DFT results

WS2 (2H, freestanding monolayer, 2% biaxial compression) with Mo in place of one W atom by HSE06 (remark: a lower bound, as the guest's own compounds aren't counted; not checked against measurements) → formation energy when neutral (W-rich, with Mo from bcc Mo) -0.21 eV, formation energy when neutral (S-rich, with Mo from bcc Mo) -2.91 eV
W-site Ni paired with a neighbouring Se vacancy in free-standing ML 2H-WSe2 by rev-vdW-DF2 (remark: not checked against measurements) → formation energy when neutral (from fcc Ni, bcc W and solid Se) 4.54 eV